thermal ALD of PtSi on Si-terminated PtSi(011) (b < a < c setting) using Pt(acac)2 followed by SiH₄, doses: 10 Pa for 2 s then 100 Pa for 10 s, with 5 s purges, acac: acetylacetonate | a mean-field microkinetic model on optB88-vdW//rev-vdW-DF2 (worse than guessing on published processes) (remark: this model missed its lab check; the model has no sink for the precursor's carbon, so any that stays limits growth; saturation is unsure, as dense layers rebuild the surface; no growth of PtSi, with solid SiO2 favoured; that may be false, as this functional puts deposition too far uphill; not yet steady) | net Pt growth per cycle (300 °C): 0.00 atoms/nm² | net Si growth per cycle (300 °C): 0.00 atoms/nm²